Calculated properties

antipolar Pbca phase of Hf₀.₅Zr₀.₅O₂ with 25% Ce substitution on the cation sublattice, no applied stress, one SQS realization with cell contents Hf₁₂Zr₁₂Ce₈O₆₄ by HSE06 on r2SCAN+rVV10 geometries (remark: not checked against measurements) → energy relative to the polar orthorhombic Pca2_1 phase 5.6 meV per formula unit
bare ruthenium(0001), reaction Hf(NMe2)4 → C8H23HfN4* + H* (by C-H scission; Hf(NMe2)4 = tetrakis(dimethylamido)hafnium) at a full inhibitor layer of acetic acid (bound by AcOH → C2H3O2* + ½ H2; 7.6 per nm²), 1.57 nm² supercell, gas pressure 10 Pa by transition-state theory on r2SCAN+rVV10 (remark: not checked against measurements; a higher saddle may lie on the way; the inhibitors move aside, over an unknown barrier; with estimated vibrations) → Arrhenius activation energy E_a with the adsorbed state as initial state, T = 250 °C 2.53 eV, log10 of the attempt frequency for reaction from the adsorbed state in s⁻¹ at 250 °C 8.6, log10 of the rate constant from the adsorbed state in s⁻¹ at 250 °C -15.7, log10 γ (γ = reaction probability per collision) at 250 °C -30.3
InGaZnO₄ (amorphous, low density, 4.75 g/cm³), In atom (with a share of the trapped electrons; neighbours O at 2.10, 2.26, 2.31, 2.42 and 2.53 Å; nearest metal Zn at 2.70 Å; 2.94 Å from the defect) at interstitial H (charge -1; as a hydroxyl; nearest metals Zn at 2.5 Å, In at 2.9 Å, Ga at 3.3 Å, Ga at 3.4 Å and Zn at 3.6 Å) by HSE06 ΔSCF on r2SCAN geometries (remark: not checked against measurements; a learned potential made the glass; it may ionize in a larger cell; metals trap two of the electrons, and in HSE06 such forms are almost never as stable as charge +1; without the cell's charged background, about 0.2 eV higher per unit of positive charge) → ΔE_B(In 3d) with respect to the pristine-film In average -0.79 eV
Mg interstitial in a-Si₃N₄, mean over the most stable site of each cell by DD-PBE0 on r2SCAN geometries (remark: not checked against measurements; a learned potential made the glass; the guest binds to a flaw of the glass in some cells; a charge between them is left out, as it didn't stay on the guest) → transition level ε(+2/0) measured from the VBM 2.27 eV
substitutional Pt at the Ni site 1.4 Å below the Al-terminated NiAl(100) surface by RPBE on rescaled rev-vdW-DF2 geometries (remark: the same calculation in rev-vdW-DF2 missed its lab check on pure metals) → energy of segregation from the corresponding site 4.3 Å deep to this site (negative if favorable) -0.13 eV
a-InGaZnO (In:Ga:Zn = 2:2:1), O atom (bonded to 1 In, 2 Ga and 1 Zn at 1.98 to 2.29 Å), quenched sample no. 6, free of defects by r2SCAN with semicore states (remark: such values missed their lab check; a learned potential made the glass) → ¹⁷O quadrupole coupling constant (C_Q) -2.47 MHz
hydroxyl-covered monoclinic HfO₂(-111) with OH densities of 2.3 nm⁻² (terminal) and 2.3 nm⁻² (bridging), C atom (in C9H17HfN2; bonded to H, 2 C and Hf; one of 5 alike) of the adsorbed product of the step O-H* + HfCp(NMe2)3 → O-Hf(C5H5)(NMe2)2* + HNMe2, adsorbate coverage of 0.76 per nm² by r2SCAN+rVV10 (remark: the product may have lower forms) → C-H bond distance 1.08 Å, C-C bond length (min) 1.40 Å, largest bonded C–C distance 1.42 Å, C-Hf bond distance 2.59 Å, perpendicular height above the outermost heavy atom of the adsorbate-free substrate 2.9 Å
RuAl (110) surface, bare before adsorption, with 23.9 × 10¹⁴ H atoms/cm² adsorbed, removal of one surface atom as AlH3(g), in-plane supercell area: 1.00 nm2 by RPBE//r2SCAN+rVV10 (remark: not checked against measurements; an upper bound; its electronic state is in doubt; r2SCAN+rVV10's magnetism here may be an artefact) → removal energy at the easiest site found, with any ligands taken from the surface 4.59 eV
the reaction Al(acac)I* → Al(acac)* + I* on Al-terminated θ-CuAl2(001), acac: acetylacetonate by harmonic transition-state theory on RPBE//rev-vdW-DF2 (remark: the surface itself rearranges) → log10(k_f/s⁻¹) at 200 °C 5.3, log10(k_f/s⁻¹) at 300 °C 6.8, log10(k_f/s⁻¹) at 400 °C 7.9, log10 k_b (s⁻¹ per site, unit coverages) at 300 °C 13.1
Ge–H bond cleavage by H2O in the Ge(SiH₃)(OH)₂–H cluster model of SiGe in aqueous solution, associative pathway in pure water, 3 extra explicit H2O by LC-ωPBE-D3(BJ)/SMD//B3LYP-D4 (remark: this method missed its lab check; in ωB97M-V/SMD it lies below a neighboring minimum, so is no barrier from that side) → Gibbs free energy of the first transition state (Ge-O bond formation and 2 H transfers) relative to the separated reactants at 25 °C 95.2 kJ/mol
4H-SiC (space group P6₃mc, no. 186), mercury-on-silicon substitution (Hg_Si), at a hexagonal (h) Si lattice site, total spin moment 1 μB in the -1 charge state and 0 μB in the -2 charge state by HSE06 + one-dimensional multiphonon theory (remark: from an extrapolated curve; other routes probably dominate; such values missed their lab check badly, and real capture can be far faster) → hole-capture cross section of the -2 charge state at 300 K, direct multiphonon process 1.3e-20 cm², hole-capture cross section of the -2 charge state at 150 K, direct multiphonon process 1.1e-20 cm², hole-capture cross section of the -2 charge state at 450 K, direct multiphonon process 2.6e-20 cm², hole trapping coefficient at 300 K via direct multiphonon emission, trap charge state -2 prior to capture 1.1e-13 cm³/s, E_a(σ_p) near 300 K, q = -2 before capture 0.03 eV
bixbyite In₂O₃ (space group Ia-3, no. 206), nitrogen–aluminum defect pair (N_O–Al_In), charge-state-specific ground-state geometry by HSE06 (remark: the supercell may bias an open shell's anisotropy; its two charges lie on unlike sites or axes; not checked against measurements) → Fermi level above E_V at which the stable charge state changes between +1 and 0, for a hydrostatic volume change of -1.5% 1.965 eV, defect level (+1/0) above E_v with -2% biaxial strain in the (001) plane, in the energetically preferred orientation 2.022 eV, (+1/0) charge transition level above the VBM at -1% strain under uniaxial stress along [110], most favorable defect orientation 2.015 eV, (+1/0) charge transition level above the VBM at +1% strain under uniaxial stress along [110], most favorable defect orientation 2.004 eV
TiCl₄ on clean Co(0001), not dissociated, surface concentration 1.19E14 cm-2 by vdW-DF2 (remark: the same calculation in r2SCAN+rVV10 missed its lab check) → adsorption energy E_ads (negative = exothermic) -1.04 eV
CHCHCHCC* → CHCHCH* + C2* on the Si-terminated (10-11) surface of hexagonal MoSi₂ by r2SCAN+rVV10//rev-vdW-DF2 (remark: the same calculation in rev-vdW-DF2 missed its lab check) → activation energy from the adsorbed reactant 2.38 eV
the second transition state in the aqueous cleavage of the Ga-As bond of Ga(OH)2(H2O)-AsH2 (a cluster model of GaAs) by acid hydrolysis with H3O⁺, no further explicit waters, etchant at 1 mol/L, hydrolysis; at this point: Ga-As breaks by ωB97M-V/SMD//B3LYP-D4 → Wiberg bond order between the central Ga and the leaving As 0.09, partial charge on the central Ga from IAO population analysis 1.43 e, charge of the departing As atom in the intrinsic atomic orbital basis 0.14 e
tetragonal P42/nmc phase of ZrO₂ with Al (6.25% of cation sites) and Y (6.25% of cation sites), charge-balanced by vacancies on 3.12% of the O sublattice, no applied stress, one SQS realization with cell contents Zr₂₈Al₂Y₂O₆₂ by r2SCAN+rVV10 (remark: this method missed its lab check; a more distorted form of the stress-free polar phase is lower) → energy relative to the polar orthorhombic Pca2_1 phase -58.3 meV per formula unit